{"formula": "partially F-substituted Si(110):H (one H per top Si atom, 2.4 H nm⁻² exchanged for F)", "case": "removal of one surface atom as SiF2(g), surface unit cell of 1.25 nm²", "xc": "r²SCAN+rVV10", "remark": "not checked against measurements; an upper bound", "minimum removal energy over the sites sampled, any ligands coming from the surface [eV]": 4.74}